First-principles data

SnMnLi₂Se₄ [I4̄] was studied in HSE06 hybrid DFT, where its mean atomic volume equals 25.7 Å³ per atom.
AgTeO [P1] (-3% biaxial strain in the (001) plane) was studied in HSE12, where its calculated lowest direct band-gap energy E_dir equals 1.844 eV.